* a-InGaZnO4 at a low density of 5.53 g/cm³, Zn atom (neighbours O at 1.90, 2.05, 2.24 and 2.30 Å; H at 1.66 Å; nearest metal In at 3.07 Å; 1.66 Å from the defect) at interstitial H (charge -1; as H on metal; nearest metals Zn at 1.7 Å, In at 1.9 Å, Zn at 3.0 Å, Ga at 3.3 Å and Ga at 3.5 Å): LAK on r2SCAN geometries (remark: such values missed their lab check; a learned potential made the glass; usually not the lowest form at this charge; the sign means little, as η is near 1) quadrupole coupling C_Q of ⁶⁷Zn -20.0 MHz, field-gradient asymmetry η 0.98
* amorphous phase of In-Ga-Zn-O with 4:2:3 cation stoichiometry, Zn atom (bonded to 5 O at 1.93 to 2.48 Å), quenched structure 5, no defects: DFT (r2SCAN) (remark: such values missed their lab check; a learned potential made the glass) quadrupole coupling C_Q of ⁶⁷Zn -18.1 MHz, field-gradient asymmetry η 0.57
* amorphous phase of In-Ga-Zn-O with 2:1:2 cation stoichiometry, Zn atom (bonded to 3 O; to 4 O without the defect; 1.51 Å from the defect) at an O vacancy (charge 0; the missing O was bonded to 1 In and 3 Zn; nearest metals Zn at 1.5 Å, Zn at 1.6 Å, In at 2.0 Å, Zn at 3.1 Å and Ga at 3.6 Å): HSE06 on r2SCAN geometries (remark: such values missed their lab check; a learned potential made the glass) quadrupole coupling C_Q of ⁶⁷Zn 17.6 MHz
* amorphous indium-zinc oxide (1:3 In:Zn), Zn atom (bonded to 5 O at 2.00 to 2.15 Å), quenched structure 4, no defects: DFT (r2SCAN) (remark: such values missed their lab check; a learned potential made the glass) quadrupole coupling C_Q of ⁶⁷Zn 13.3 MHz, field-gradient asymmetry η 0.48
* amorphous phase of In-Ga-Zn-O with 1:1:2 cation stoichiometry, Zn atom (bonded to 3 O and 1 H; to 4 O without the defect; 1.67 Å from the defect) at an O vacancy holding one H (charge -1; as H on metal; the missing O was bonded to 1 In and 2 Zn; nearest metals Zn at 1.9 Å, Zn at 2.3 Å, Zn at 2.9 Å, In at 2.9 Å and Zn at 3.3 Å): HSE06 on r2SCAN geometries (remark: such values missed their lab check; a learned potential made the glass; it may ionize in a larger cell; metals trap two of the electrons, and in HSE06 such forms are almost never as stable as charge +1; includes a lasting rearrangement of the glass) quadrupole coupling C_Q of ⁶⁷Zn 18.1 MHz
* amorphous phase of In-Ga-Zn-O with 1:2:1 cation stoichiometry, Zn atom (bonded to 4 O; 3.56 Å from the defect) at interstitial H (charge -1; as H on metal; nearest metals Zn at 1.6 Å, In at 2.2 Å, Ga at 2.2 Å, Ga at 3.3 Å and Zn at 3.6 Å): DFT (r2SCAN) (remark: such values missed their lab check; a learned potential made the glass; usually not the lowest form at this charge; includes a lasting rearrangement of the glass) quadrupole coupling C_Q of ⁶⁷Zn -10.4 MHz, field-gradient asymmetry η 0.84
* amorphous indium-zinc oxide (1:5 In:Zn), Zn atom (bonded to 4 O; 3.56 Å from the defect) at an O vacancy (charge +2; the missing O was bonded to 4 Zn; nearest metals Zn at 1.9 Å, Zn at 2.3 Å, Zn at 2.3 Å, Zn at 2.6 Å and Zn at 3.1 Å): HSE06 on r2SCAN geometries (remark: such values missed their lab check; a learned potential made the glass) quadrupole coupling C_Q of ⁶⁷Zn -17.6 MHz
* amorphous gallium-zinc oxide (1:5 Ga:Zn), Zn atom (bonded to 4 O; 3.91 Å from the defect) at interstitial H (charge -1; as H on metal; nearest metals Zn at 1.6 Å, Zn at 1.8 Å, Zn at 2.6 Å, Ga at 2.9 Å and Zn at 3.2 Å): LAK on r2SCAN geometries (remark: such values missed their lab check; a learned potential made the glass; usually not the lowest form at this charge) quadrupole coupling C_Q of ⁶⁷Zn 16.8 MHz